{"formula": "amorphous form of InGaZnO4", "case": "H atom (of a hydroxyl; nearest O at 0.965 and 2.89 Å; its O has Ga at 1.96 Å (which has 5 O), Zn at 2.15 Å (5 O), In at 2.63 Å (4 O)) at interstitial H (charge -1; as a hydroxyl; nearest metals Ga at 2.5 Å, Zn at 2.7 Å, In at 3.0 Å, In at 3.2 Å and Zn at 3.6 Å)", "xc": "LAK on r2SCAN geometries", "remark": "such values missed their lab check, which had only other elements; a learned potential made the glass; metals trap two of the electrons, and in HSE06 such forms are almost never as stable as charge +1; includes a lasting rearrangement of the glass", "quadrupole coupling C_Q of ²H [MHz]": 0.308, "field-gradient asymmetry η": 0.03}